First-principles data

Within r²SCAN, La2Cu3 (Cmce, orthorhombic) is found to have a small-sphere absorption in water over the 400–700 nm range of 21 μm²/μm³ and a small-sphere absorption in water over the 700–1350 nm range of 3.9 μm²/μm³.